As≡O3 in place of •Si≡O3 near the {0001} 4H-SiC–SiO₂ interface, 4.6 Å into the amorphous SiO2 from interface 1, the Si face, (0001), of 4H-SiC against SiO2 / HISS (remark: one site in one model; not checked against measurements) / passivation reaction energy (negative if exothermic) exchanging atoms with grey As and Si (Fermi level at mid-gap of 4H-SiC) 2.20 eV